According to GGA-PBEsol, the band of the O-H stretch of OH bonded to Si (3 modes per cell) at the reacting site before the step O-H* + MoOCl4 → O-MoOCl3* + HCl on α-cristobalite SiO2(101) with 4.9 single silanols per nm² (1.6 nm² cell) has an average length of the stretching bonds of 0.979 Å.

At the GGA-PBEsol level, the band of the symmetric Si-B stretch of BH2 bonded to two Si (mixed with the motion of the slab's own bonds; one mode per cell) at the reacting site after the step B2H6(g) → BH3* + BH3(g) (at the two atoms of one dimer (bare Si and bare Si)) on Si(001)-(2×1) surface terminated with hydrogen except at the reaction site (cell covering 2.4 square nanometres) (remark: the product may have lower forms) shows an average length of the stretching bonds of 2.059 Å.

At the r²SCAN+rVV10 level, the band of the Mo-F stretch of F bonded to Mo (mixed with the bend of OH bonded to two Al; the higher in wavenumber of 2 such; one mode per cell) at the reacting site before the step O-H* + O-MoF5* → (O)2MoF4* + HF (earlier: MoF6 binds at O-H and loses F as HF) on hydroxylated α-Al2O3(0001), with 15.3 bridging OH per nm² (1.4 nm² cell) shows an average length of the stretching bonds of 1.867 Å, an axial component of the bond's Cartesian interatomic force constant of 20.9 eV/Å² and a contribution of the assigned motion to the band of 66 %.

According to rev-vdW-DF2, the band of the antisymmetric C-H stretch of CH3 bonded to C (2 modes per cell) at the reacting site after the step EtSH → SEt* + H* (EtSH dissociates at a bond to H) on bare Mo(110) (1.1 nm² cell) (remark: the product may have lower forms) has an average length of the stretching bonds of 1.102 Å.

At the rev-vdW-DF2 level, the band of the Hf-Cl stretch of Cl bonded to Hf (mixed with the skeletal bend at Hf bonded to seven O; 2 modes per cell) at the reacting site after the step O-HfCl3* + H2O → O-HfCl2(OH)* + HCl (earlier: HfCl4 binds at O-H and loses Cl as HCl) on hydroxyl-terminated monoclinic HfO$_2$($\bar{1}$11) with 2.3 terminal and 2.3 bridged OH per nm² (cell covering 1.3 square nanometres) (remark: the product may have lower forms) shows an average length of the stretching bonds of 2.358 Å.

According to rev-vdW-DF2, the band of the symmetric C-H stretch of CH3 bonded to C (one mode per cell) at the reacting site before the step Et* + H* → C2H6 (earlier: C2H6 dissociates at a bond to H) on bare Ru(0001) (1.0 nm² cell) has an average length of the stretching bonds of 1.104 Å.

According to r²SCAN+rVV10, the band of the symmetric Si-C stretch of CH3 bonded to Si (one mode per cell) at the reacting site after the step C-H* + SiMe3(NMe2) → C-SiMe3* + HNMe2 on H-passivated diamond(111) with a single H on each top-layer C (cell covering 0.9 square nanometres) (remark: the product may have lower forms) has an average length of the stretching bonds of 1.897 Å, an axial component of the bond's Cartesian interatomic force constant of 12.7 eV/Å² and a contribution of the assigned motion to the band of 78 %.

At the rev-vdW-DF2 level, the band of the N-H stretch of weakly hydrogen-bonded NH bonded to two Si (one mode per cell) at the reacting site before the step N-H* + Hf(NEtMe)4 → N-Hf(NEtMe)3* + HNEtMe on β-Si$_3$N$_4$(0001) surface terminated with 6.0 NH$_2$ and 6.0 NH per nm² (cell covering 1.5 square nanometres) shows an average length of the stretching bonds of 1.032 Å.